According to HSE, cubic ZrPtNi4 intermetallic in F-43m (at p = 7.5 GPa) has a minimum optical phonon frequency ω_min at the Γ point (imaginary modes negative) of 136.3 1/cm.
At the GGA-PBEsol level, orthorhombic TiMo5 intermetallic in Cmmm shows a cell volume per atom of 15.3 Å^3/atom.
At the r²SCAN level, Cu2ZnSnS4 in I-4 shows a calculated energy band gap of 0.47 eV.
According to DFT-LDA, Ga2Al2As2PSb in P2 has an empirical-model Hv of 6.376 GPa, a longitudinal wave velocity of the polycrystalline aggregate of 5.344 km s⁻¹, a transverse elastic wave velocity in the polycrystal of 3.072 km s⁻¹ and a Debye temperature (elastic) of 357.1 K.
At the HSE level, monoclinic LaAuSO2 in P21 (under biaxial strain of -3.6% in the (001) plane) shows a maximum first-shell bond length around sulfur of 2.318 Å and a lattice strain Δd/d0 of the (001) planes of 2.435 %.
At the N12 level, rhombohedral ordered Sr0.5Ca0.5BiO3 in R3 shows an average high-frequency dielectric constant of 4.869, a static refractive index n(0) averaged over directions of 2.207 and a birefringence n∥ − n⊥ relative to the optic axis of 0.019.
According to optB88-vdW, tetragonal Cs2TaOF5 in I4mm (remark: doubtful: it includes the strain energy of another functional's geometry) has a ΔHf of -3.28 eV/atom.
According to r²SCAN, monoclinic Mn5Al2 intermetallic in C2/m (at p = 6 GPa) has a minimum optical phonon frequency ω_min at the Γ point (imaginary modes negative) of 200.7 1/cm.
At the GGA-PBEsol level, hexagonal barium strontium zirconium oxide (Ba2SrZr3O9) in P63/mmc shows an average high-frequency dielectric constant of 4.644, a static refractive index n(0) averaged over directions of 2.155 and a birefringence n∥ − n⊥ relative to the optic axis of 0.003.
According to HSE, orthorhombic hafnium tantalum nickel silicide (HfTaNiSi3) in Amm2 has a cell volume per atom of 15.2 Å^3/atom.
According to PET-MAD-S 1.6 (machine-learned potential), orthorhombic AsTe3 in Pmmm (keeping the SbTe3 lattice) has a minimum optical phonon frequency ω_min at the Γ point (imaginary modes negative) of -89.33 1/cm.
According to EAM (force field), cubic titanium trialuminide (strained +1.5% in shear between [110] and [001]) has a minimum optical phonon frequency ω_min at the Γ point (imaginary modes negative) of 229.2 1/cm.